Computed values

| crystal | space group | functional | E_f [eV atom⁻¹] |
|---|---|---|---|
| Zn2SeTe | I-42d | LDA | -0.54 |
| BaSr2Cd2O5 | C2/m | PBEsol | -2.04 |